We ran PET-OMAD-S (machine-learned potential) on GaAl2B2Sb5 (R3m, #160) (R3m-ordered, unlike-pair fraction 40%) and found that its ΔE relative to the R3m ordered structure (20% unlike pairs) is 4.047 meV per atom.
When Ge4S2SeTe (R3m) (R3m order with 30% unlike pairs) is calculated with PBEsol (remark: doubtful: it relaxed to a cell whose proportions differ from the given one's by over 8%), the ΔE relative to the R3m ordered structure (20% unlike pairs) is 0.216 meV per atom.
We ran MACE-MPA-0 (machine-learned potential) on TaNb2WC4 (R-3m, #166) (R-3m-ordered, unlike-pair fraction 40%) and found that its ΔE relative to the R3m ordered structure (20% unlike pairs) is 0.748 meV per atom.
When Pb4SSe2Te (R-3m, #166) (R3m-ordered, unlike-pair fraction 40%) is calculated with PBEsol, the ΔE relative to the R3m ordered structure (20% unlike pairs) is 0.167 meV per atom.
We ran PBEsol on MgCdHg2Se4 (R3m) (R3m order with 40% unlike pairs) and found that its ΔE relative to the R3m ordered structure (20% unlike pairs) is 0.981 meV per atom.
When Hf2Nb2WC5 (R-3m, #166) is calculated with PET-OMAD-S (machine-learned potential), the ΔE relative to the R3m ordered structure (20% unlike pairs) is -26.86 meV per atom.
We ran HSE06 on ScIn2Al2N5 (R3m, #160) (R3m-ordered, unlike-pair fraction 40%) (remark: doubtful: it includes the strain energy of another functional's geometry) and found that its ΔE relative to the R3m ordered structure (20% unlike pairs) is -10.33 meV per atom.
We ran PBEsol on Al5N2PAs2 (R3m, #160) (R3m-ordered, unlike-pair fraction 10%) and found that its ΔE relative to the R3m ordered structure (20% unlike pairs) is -0.997 meV per atom.